Q: What does PBE0-D3(BJ) on r²SCAN+rVV10 geometries give for the reaction B-N + HF → B-F + H-N of one molecule with one B-N bond in sp²-bonded amorphous BN (breaking one 1.46 Å bond, chosen for its low saddle-point energy, between an attacked B with 3 N ligands and a leaving N linking 3 B at 95° and 139° to the bond) (remark: the glass is a bond-switching model)?
A: The theoretical gamma-point energy gap of the simulation cell before exposure to the molecule is 4.21 eV, the theoretical zone-center band gap of the supercell with the intact molecule next to the reaction site is 4.32 eV and the theoretical supercell band gap at Γ in the product state is 4.51 eV.

Q: What does PBE0-D3(BJ) on r²SCAN+rVV10 geometries give for the reaction Ge-S + H2O → Ge-OH + H-S of one molecule with one Ge-S bond in amorphous GeS2 (at one 2.14 Å bond picked for a low transition state and for a low product, with the attacked Ge bonded to 3 S, and the leaving S to 2 Ge at an angle of 100° to the bond) (remark: a learned potential made the glass)?
A: The theoretical gamma-point energy gap of the simulation cell before exposure to the molecule is 2.79 eV and the theoretical zone-center band gap of the supercell with the intact molecule next to the reaction site is 3.20 eV.

Q: What does PBE0-D3(BJ) on r²SCAN+rVV10 geometries give for the reaction Si-N + HF → Si-F + H-N of one molecule with one Si-N bond in amorphous SiOCN with 11% H (modelled as Si40O40N18C10H14) (at one 1.75 Å bond picked for a low product, with the attacked Si bonded to 2 O and 2 N, and the leaving N to 3 Si at angles of 125° and 126° to the bond) (remark: the glass is a bond-switching model)?
A: The theoretical gamma-point energy gap of the simulation cell before exposure to the molecule is 6.04 eV, the theoretical zone-center band gap of the supercell with the intact molecule next to the reaction site is 6.04 eV, the theoretical transition-state band gap at Γ is 6.09 eV and the theoretical supercell band gap at Γ in the product state is 5.95 eV.

Task: estimate the PBE0-D3(BJ) on r²SCAN+rVV10 geometries result for the reaction Si-CH3 + HF → Si-F + CH4 of one molecule with one Si-CH3 bond in a-SiCN:H with 39 at.% H (modeled as Si₃₆N₂₂C₂₈H₅₄) (one representative reaction site, r(Si–C) = 1.87 Å, first shell of attacked Si: 1 H + 3 C, of leaving C: 3 H + 1 Si, at 105°, 113° and 114° from the C–Si bond) (remark: the glass is a bond-switching model).
Answer: theoretical gamma-point energy gap of the simulation cell before exposure to the molecule 5.46 eV, theoretical zone-center band gap of the supercell with the intact molecule next to the reaction site 5.60 eV, theoretical transition-state band gap at Γ 5.41 eV and theoretical supercell band gap at Γ in the product state 5.47 eV

Task: estimate the PBE0-D3(BJ) on r²SCAN+rVV10 geometries result for the reaction Si-O + H2 → Si-H + H-O of one molecule with one Si-O bond in a-Si₂N₂O (r(Si–O) = 1.68 Å, θ(Si–O–Si) = 89°, one bond selected for low E_product, attacked Si CN = 3 (O) + 1 (N), leaving O CN = 2 (Si)) (remark: a learned potential made the glass).
Answer: theoretical gamma-point energy gap of the simulation cell before exposure to the molecule 4.96 eV, theoretical zone-center band gap of the supercell with the intact molecule next to the reaction site 5.01 eV, theoretical transition-state band gap at Γ 5.00 eV and theoretical supercell band gap at Γ in the product state 4.99 eV

Q: What does PBE0-D3(BJ) on r²SCAN+rVV10 geometries give for the reaction P-O + NH3 → P-NH2 + H-O of one molecule with one P-O bond in phosphosilicate glass (PSG) with P:Si = 1:8 (Si₃₂P₄O₇₄ model) (at a single typical bond 1.57 Å long, where the attacked phosphorus has 4 P–O bonds and the leaving oxygen has 1 O–P and 1 O–Si bonds 134° apart) (remark: the glass is a bond-switching model; the highest of 2 saddles; the H passes by way of another atom; a higher saddle may lie on the way)?
A: The theoretical transition-state band gap at Γ is 6.74 eV.

Q: What does PBE0-D3(BJ) on r²SCAN+rVV10 geometries give for the reaction Zr-O + H2O → Zr-OH + H-O of one molecule with one Zr-O bond in a-ZrO₂ (a single typical 2.05 Å bond between the attacked Zr (bound to 7 O) and the leaving O (bound to 3 Zr, angles to the bond 98° and 140°)) (remark: a learned potential made the glass)?
A: The theoretical gamma-point energy gap of the simulation cell before exposure to the molecule is 5.95 eV and the theoretical zone-center band gap of the supercell with the intact molecule next to the reaction site is 5.91 eV.

Q: What does PBE0-D3(BJ) on r²SCAN+rVV10 geometries give for the reaction Si-N + H2O → Si-OH + H-N of one molecule with one Si-N bond in a-SiCN:H with 21 at.% H (modeled as Si₄₆N₃₂C₂₆H₂₈) (cleavage of one typical 1.81 Å bond between the attacked Si (bonded to 3 N, 1 C) and N (bonded to 3 Si, at 113° and 121° to the cleaved bond)) (remark: the glass is a bond-switching model; this glass's gap and easiest reactions may be those of defects; the highest of 2 saddles)?
A: The theoretical transition-state band gap at Γ is 4.64 eV.

Task: estimate the PBE0-D3(BJ) on r²SCAN+rVV10 geometries result for the reaction Hf-O + H2O → Hf-OH + H-O of one molecule with one Hf-O bond in a-Hf₂Si₂O₅N₂ (one site chosen for a low TS energy: bond length 2.02 Å, Hf under attack bound to 3 O and 2 N, departing O bound to 3 Hf at 122° and 133° from the bond) (remark: a learned potential made the glass).
Answer: theoretical gamma-point energy gap of the simulation cell before exposure to the molecule 4.85 eV and theoretical zone-center band gap of the supercell with the intact molecule next to the reaction site 4.90 eV

Task: estimate the PBE0-D3(BJ) on r²SCAN+rVV10 geometries result for the reaction Si-F + HF → Si-F + HF of one molecule with one Si-F bond in fluorosilicate glass (SiOF) with 7% F (modelled as Si36F8O68) (at one 1.58 Å bond picked for a low transition state, with the attacked Si bonded to F at 1.58, O at 1.60, O at 1.61 and O at 1.61 Å, and the leaving F to Si at 1.58 Å, the 2nd of 2 such) (remark: the glass is a bond-switching model).
Answer: theoretical gamma-point energy gap of the simulation cell before exposure to the molecule 8.47 eV, theoretical zone-center band gap of the supercell with the intact molecule next to the reaction site 8.43 eV, theoretical transition-state band gap at Γ 8.45 eV and theoretical supercell band gap at Γ in the product state 8.47 eV

Task: estimate the r²SCAN+rVV10 result for the reaction Si-CH3 + HCl → Si-Cl + CH4 of one molecule with one Si-CH3 bond in Si₃₀C₁₀O₅₅H₃₀ model of organosilicate glass (SiCOH) with a methyl-to-silicon ratio of 1:3 (single site chosen for a low-energy transition state: bond length 1.84 Å, Si under attack with 3 O and 1 C neighbors, departing C with 3 H and 1 Si neighbors and angles to the bond of 111°, 111° and 111°) (remark: the glass is a bond-switching model).
Answer: theoretical gamma-point energy gap of the simulation cell before exposure to the molecule 6.16 eV, theoretical zone-center band gap of the supercell with the intact molecule next to the reaction site 6.19 eV, theoretical transition-state band gap at Γ 4.72 eV and theoretical supercell band gap at Γ in the product state 6.27 eV

Q: What does r²SCAN+rVV10 give for the reaction Si-C + HF → Si-F + H-C of one molecule with one Si-C bond in organosilicate glass (SiCOH) with 25% of the bridging O atoms replaced by CH₂ (Si₃₂C₁₆O₄₈H₃₂ supercell) (single site chosen for a low-energy transition state: bond length 1.85 Å, Si under attack with 2 O and 2 C neighbors, departing C with 2 H and 2 Si neighbors and angles to the bond of 107°, 108° and 120°) (remark: the glass is a bond-switching model)?
A: The theoretical gamma-point energy gap of the simulation cell before exposure to the molecule is 5.43 eV, the theoretical zone-center band gap of the supercell with the intact molecule next to the reaction site is 5.52 eV, the theoretical transition-state band gap at Γ is 5.61 eV and the theoretical supercell band gap at Γ in the product state is 5.59 eV.

Task: estimate the PBE0-D3(BJ) on r²SCAN+rVV10 geometries result for the reaction Si-CH3 + HCl → Si-Cl + CH4 of one molecule with one Si-CH3 bond in non-crystalline SiC hydrogenated to 42 at.% H (cell formula Si₄₀C₄₄H₆₀) (at one 1.89 Å bond picked for a low product, with the attacked Si bonded to 4 C, and the leaving C to 3 H and 1 Si at angles of 104°, 109° and 122° to the bond) (remark: the glass is a bond-switching model).
Answer: theoretical gamma-point energy gap of the simulation cell before exposure to the molecule 4.32 eV, theoretical zone-center band gap of the supercell with the intact molecule next to the reaction site 4.34 eV and theoretical supercell band gap at Γ in the product state 4.33 eV

Q: What does PBE0-D3(BJ) on r²SCAN+rVV10 geometries give for the reaction Hf-O + H2O → Hf-OH + H-O of one molecule with one Hf-O bond in a-HfSiO₄ (for a single typical 2.24 Å bond, target Hf 6-fold coordinated by O, leaving O attached to 1 Si and 2 Hf at 104° and 127° to the bond) (remark: a learned potential made the glass)?
A: The theoretical gamma-point energy gap of the simulation cell before exposure to the molecule is 6.71 eV and the theoretical zone-center band gap of the supercell with the intact molecule next to the reaction site is 6.75 eV.

Task: estimate the PBE0-D3(BJ) on r²SCAN+rVV10 geometries result for the reaction Si-O + H2 → Si-H + H-O of one molecule with one Si-O bond in OSG network (SiCOH) of composition Si₂₇C₁₈O₄₅H₅₄ with 1.5 silicon atoms per CH3 group (r(Si–O) = 1.63 Å, θ(Si–O–Si) = 140°, one bond selected for low E_product, attacked Si CN = 3 (O) + 1 (C), leaving O CN = 2 (Si)) (remark: the glass is a bond-switching model).
Answer: theoretical gamma-point energy gap of the simulation cell before exposure to the molecule 7.88 eV, theoretical zone-center band gap of the supercell with the intact molecule next to the reaction site 7.97 eV, theoretical transition-state band gap at Γ 6.86 eV and theoretical supercell band gap at Γ in the product state 7.96 eV

Q: What does PBE0-D3(BJ) on r²SCAN+rVV10 geometries give for the reaction Si-OH + HF → Si-F + H2O of one molecule with one Si-OH bond in SiO₂ (amorphous, Si:OH = 6:1, model formula Si₃₆O₇₅H₆) (attack at Si in 4-fold O coordination, leaving O attached to 1 H and 1 Si with a bond angle of 118°, at one 1.62 Å bond selected for a low-energy TS) (remark: the glass is a bond-switching model; the highest of 2 saddles)?
A: The theoretical transition-state band gap at Γ is 8.19 eV.